Simulation summary

AlCl₃ (R-3), neutral Liᵢ center, 32-atom cell
functional: r²SCAN+D3(BJ)
maximum displacement of a host atom from its unrelaxed position: 0.056 Å

WRh3 (C2/m), neutral N interstitial, 32-atom cell
functional: DFT (r2SCAN)
maximum displacement of a host atom from its unrelaxed position: 0.136 Å

Hg2SiS4 (I-4), neutral S vacancy, 35-atom cell
functional: DFT-PBEsol
maximum displacement of a host atom from its unrelaxed position: 1.303 Å

Zn₃GeTe₂F₆ (C2), neutral Oᵢ center, 36-atom cell
functional: hybrid DFT (HSE06)
maximum displacement of a host atom from its unrelaxed position: 1.308 Å

ordered BaCd₀.₅Zn₀.₅OS (P3m1), neutral V_O center (next to 1 Cd), 32-atom cell
functional: hybrid DFT (HSE06)
maximum displacement of a host atom from its unrelaxed position: 0.425 Å

CuGaSiSe₄ (I-4), neutral Liᵢ center, 35-atom cell
functional: DFT (r2SCAN)
maximum displacement of a host atom from its unrelaxed position: 0.163 Å

MgHg₆Te₇ (Cm), neutral Hgᵢ center, 42-atom cell
functional: DFT (r2SCAN)
maximum displacement of a host atom from its unrelaxed position: 0.803 Å

Hf₅ZnSb₃ (P6₃/mcm), neutral Znᵢ center, 36-atom cell
functional: DFT (r2SCAN)
maximum displacement of a host atom from its unrelaxed position: 0.594 Å

ordered Hg₀.₂₅Zn₀.₇₅S (Pm), neutral Sᵢ center, 32-atom cell
functional: hybrid DFT (HSE06)
maximum displacement of a host atom from its unrelaxed position: 1.153 Å

La₃InO₃ (C2/m), neutral Oᵢ center, 28-atom cell
functional: DFT (r2SCAN)
maximum displacement of a host atom from its unrelaxed position: 2.203 Å

MgY₈S₄ (C2/m), neutral Cᵢ center, 26-atom cell
functional: DFT (r2SCAN)
maximum displacement of a host atom from its unrelaxed position: 0.391 Å

Sc5In3N8 (Fmm2), neutral N interstitial, 48-atom cell
functional: hybrid DFT (HSE06)
maximum displacement of a host atom from its unrelaxed position: 0.697 Å